DFT results

PBE0-D3(BJ)/SMD//B3LYP-D4 predicts that the aqueous oxidation of the Ge-Si bond of Ge(OSiH3)3-SiH3 (a cluster model of SiGe under its native oxide) by H2O2 (3 further explicit waters, etchant at 1 mol/L, multistep oxidation) (remark: this method missed its lab check) has a ΔG(separated reactants → reactant complex) at 25 °C of 27.7 kJ/mol, a free energy ΔG of the first reaction intermediate (scissile bond intact) relative to the separate reactants at 25 °C of 60.7 kJ/mol, a relative free energy of TS2 at 25 °C (Ge-Si cleavage, separated reactants taken as zero) of 74.4 kJ/mol, a G_rel of Int2 (bond cleaved without replacement, T = 25 °C, isolated reactants as zero) of 13.4 kJ/mol, a Gibbs energy of the third transition state relative to the separated reactants (Ge-O forms, O-O breaks and H transfer, 25 °C) of 52.8 kJ/mol and a Gibbs free energy change from the separated reactants to the product complex at 25 °C of -394.2 kJ/mol.